Computed values

We ran PBEsol on r²SCAN+rVV10 geometries on an anatase-phase TiO$_2$/SiO$_2$ superlattice with (001) interfaces (5 and 1 cation planes in turn, stress-free, space group I-4m2, the ideal anatase cell's axes a ≤ b) (remark: this method missed its lab check; functionals give different space groups) and found that its aa component of the electronic dielectric tensor is 6.22, its ε$_∞$ along b is 6.22 and its high-frequency relative permittivity parallel to the c axis is 5.82.

We ran HSE06 ΔSCF on r²SCAN geometries on a metal with a share of the trapped electrons at an O vacancy holding one H (charge -1; with two electrons trapped on metals) in a-In-Ga-O (cation ratio In:Ga = 1:2) (remark: not checked against measurements; a learned potential made the glass; without the cell's charged background, about 0.2 eV higher per unit of positive charge; some sites aren't minima in HSE06; some sites include a lasting rearrangement of the glass; most sites are probably less stable than at charge +1) and found that its Ga 2p XPS binding-energy shift from the element's average in the defect-free film (mean over 17 Ga-occupied sites) is -0.54 eV, its ΔE$_B$(Ga 2p) relative to the Ga average in the defect-free film (minimum of 17 Ga sites) is -0.89 eV and its highest Ga 2p core-level shift among 17 Ga sites, relative to the mean Ga 2p binding energy of the defect-free film is -0.07 eV.

We ran TASK on In substituting for Al near the a-Al$_2$O$_3$/a-InGa$_3$Zn$_2$O$_8$ interface (0.0 Å into the amorphous InGa3Zn2O8 from interface 2, at a site bonded to 4 O) (remark: one site in one model; shallow levels aren't counted) and found that its stable charge state at the a-InGa$_3$Zn$_2$O$_8$ VBM is 1 e and its q at E$_F$ = E$_{CBM}$ of amorphous InGa$_3$Zn$_2$O$_8$ is 0.00 e.

When an O atom (bonded to 1 In, 1 Ga and 2 Zn; to 1 In, 1 Ga and 1 Zn without the defect; 2.69 Å from the defect) at interstitial H (charge -1; as a hydroxyl; nearest metals Ga at 2.3 Å, Zn at 2.6 Å, Ga at 2.6 Å, In at 2.8 Å and In at 2.8 Å) in amorphous In-Ga-Zn oxide (In:Ga:Zn = 2:1:3) is calculated with r2SCAN meta-GGA (remark: not checked against measurements; a learned potential made the glass; metals trap two of the electrons, and in HSE06 such forms are almost never as stable as charge +1; includes a lasting rearrangement of the glass; without the cell's charged background, about 0.2 eV higher per unit of positive charge; with the core hole its sign may differ), the initial-state ΔBE(O 1s) vs. the O mean in the defect-free film is 0.21 eV and the initial-state O 1s core-level binding energy shift relative to the same atom in the defect-free structure is 0.58 eV.